Simulation summary

Within PET-OMat-S (machine-learned potential), γ-Fe2SiO4 (+3% biaxial strain in the (001) plane, other dimensions held) is found to have an energy relative to the unstrained cell of 17.82 meV/atom and a mean in-plane stress, positive in tension of 8.373 GPa.

Within DFT-PBE, TaNbS5 (Imma) (at 2 GPa) (remark: doubtful: the average over energy may be far from the value at the Fermi level itself, and can even change the other way) is found to have a density of states within about 0.4 eV of the Fermi level of 0.419 states/eV per atom.